Computed values

1. Rb₅Pb₃Br₁₂ in P6̄2m, hexagonal: r²SCAN+rVV10 theoretical bandgap energy 0.00 eV
2. LaCeO₂Cl₂ in P4mm, tetragonal: r²SCAN+U theoretical bandgap energy 1.49 eV
3. TiCoIrSn in F4̄3m, cubic: r2SCAN theoretical bandgap energy 0.27 eV
4. Pu₇AsBr₁₂ in R3̄, rhombohedral: r²SCAN+U theoretical bandgap energy 0.00 eV
5. Zr₄NiZn₃ in P4/mmm, tetragonal: r2SCAN theoretical bandgap energy 0.00 eV
6. SnSbBS₄ in P2₁, monoclinic: HSE06 theoretical bandgap energy 2.20 eV
7. Cs3Sm2HoTe6 in C2/m: HSE06 (remark: 4f levels left out) theoretical bandgap energy 1.87 eV
8. K₃SbTe₃ in P2₁3, cubic: r²SCAN+rVV10 theoretical bandgap energy 1.96 eV
9. Ba₂OS in R3̄m, rhombohedral: HSE06 theoretical bandgap energy 3.04 eV
10. Ca₃MoO₆ in C2/m, monoclinic: HSE06 theoretical bandgap energy 3.73 eV
11. AsPSe₃ in Ima2, orthorhombic: HSE06 theoretical bandgap energy 1.94 eV
12. CsAsO₃ in P2₁/c, monoclinic: HSE06 theoretical bandgap energy 5.54 eV
13. Mn₃FeAs₄ in P2/m, monoclinic: HSE06 theoretical bandgap energy 0.00 eV
14. Rb₂TlNpSe₄ in P2/m, monoclinic: HSE06 theoretical bandgap energy 0.00 eV
15. La3Rh4As4 in Immm: r2SCAN theoretical bandgap energy 0.00 eV
16. C₁₀H₈Hg₂N₆S₄ in C2/c, monoclinic: HSE06 theoretical bandgap energy 3.90 eV
17. WCr₇ in R3̄m, rhombohedral: r2SCAN theoretical bandgap energy 0.00 eV
18. CdFeCl₁₄ in P1, triclinic: HSE06 theoretical bandgap energy 0.73 eV
19. Ba₂Ce₃S₈ in C2/m, monoclinic: HSE06 theoretical bandgap energy 2.23 eV
20. BaLaInS4 in P21/m: HSE06 theoretical bandgap energy 2.48 eV
21. KBa₄(BO₃)₃ in Ama2, orthorhombic: HSE06 theoretical bandgap energy 5.47 eV
22. C₂₆H₂₈CoN₄O₁₂ in P1̄, triclinic: HSE06 theoretical bandgap energy 3.63 eV
23. Rb3Ag2PdCl9 in P-3m1: HSE06 theoretical bandgap energy 0.00 eV
24. K₂Cr₄O₁₃ (potassium tetrachromate) in Pc, monoclinic: HSE06 theoretical bandgap energy 3.34 eV